{"formula": "Ti2AuC", "sg": "R-3m, No. 166", "xc": "r²SCAN", "N_3d(EF) of Ti in states/(eV·Ti atom)": 1.04, "N_5d(EF) of Au in states/(eV·Au atom)": 0.28, "N_2p(EF) of C in states/(eV·C atom)": 0.090}
{"formula": "Y2AgIn", "sg": "Fm-3m, No. 225", "xc": "r²SCAN", "N_4d(EF) of Y in states/(eV·Y atom)": 0.99, "N_4d(EF) of Ag in states/(eV·Ag atom)": 0.062, "N_5s(EF) of In in states/(eV·In atom)": 0.009, "N_5p(EF) of In in states/(eV·In atom)": 0.11}
{"formula": "Fe14CoGa", "sg": "Cmmm, No. 65", "xc": "r²SCAN", "N_3d(EF) of Fe in states/(eV·Fe atom)": 0.41, "N_3d(EF) of Co in states/(eV·Co atom)": 0.16, "N_4s(EF) of Ga in states/(eV·Ga atom)": 0.053, "N_4p(EF) of Ga in states/(eV·Ga atom)": 0.22}
{"formula": "Mn(O2)F4", "sg": "P-1, No. 2", "xc": "r²SCAN+rVV10", "N_3d(EF) of Mn in states/(eV·Mn atom)": 0.96, "N_2p(EF) of O in states/(eV·O atom)": 0.38, "N_2p(EF) of F in states/(eV·F atom)": 0.11}
{"formula": "LaY2Mg3Ir2Pd", "sg": "Amm2, No. 38", "xc": "r²SCAN", "N_5d(EF) of La in states/(eV·La atom)": 0.86, "N_4f(EF) of La in states/(eV·La atom)": 0.10, "N_4d(EF) of Y in states/(eV·Y atom)": 0.82, "N_5d(EF) of Ir in states/(eV·Ir atom)": 0.32, "N_4d(EF) of Pd in states/(eV·Pd atom)": 0.10}
{"formula": "ScMg3Pt12", "sg": "P4/mmm, No. 123", "xc": "r²SCAN", "N_3d(EF) of Sc in states/(eV·Sc atom)": 0.33, "N_5d(EF) of Pt in states/(eV·Pt atom)": 0.87}
{"formula": "Mg6AgIn3", "sg": "P21/m, No. 11", "xc": "r²SCAN", "N_4d(EF) of Ag in states/(eV·Ag atom)": 0.037, "N_5s(EF) of In in states/(eV·In atom)": 0.098, "N_5p(EF) of In in states/(eV·In atom)": 0.42}
{"formula": "CePu2PN5", "sg": "I4/mcm", "xc": "r²SCAN", "N_5d(EF) of Ce in states/(eV·Ce atom)": 0.054, "N_4f(EF) of Ce in states/(eV·Ce atom)": 2.42, "N_6d(EF) of Pu in states/(eV·Pu atom)": 0.037, "N_5f(EF) of Pu in states/(eV·Pu atom)": 0.86, "N_3p(EF) of P in states/(eV·P atom)": 0.004, "N_2p(EF) of N in states/(eV·N atom)": 0.026}